Simulation summary

Q: What does r2SCAN+rVV10 give for SiP (R-3m)?
A: The hole effective mass in the ab plane is 1.4 m_e and the mh* (∥ c) is 0.17 m_e.

Q: What does r2SCAN+rVV10 give for Tl2CeCu2Se4 (C2/m)?
A: The average net Bader charge per Tl atom is 0.57 e, the average net Bader charge per Ce atom is 1.79 e, the average net Bader charge per Cu atom is 0.37 e and the average net Bader charge per Se atom is -0.92 e.